First-principles data

At the r2SCAN shifted to the HSE06 gap level, EuMgNiH4 in P213 shows a static index of refraction (electronic only) of 2.56, an electronic dielectric constant of 6.55, an optical constant n at 589 nm of 2.97, a photon energy hν at the 1 per micron onset of direct absorption of 2.37 eV, a calculated absorption threshold measured from the band-gap energy of 0.29 eV and a photon energy hν at the 10 per micron onset of direct absorption of 2.44 eV. At the r2SCAN level, SnNi2Mg in No. 194 shows a reflectivity (450 nm) of 38 %, a reflectivity (550 nm) of 54 %, a reflectivity (633 nm) of 55 % and a reflectivity (650 nm) of 55 %.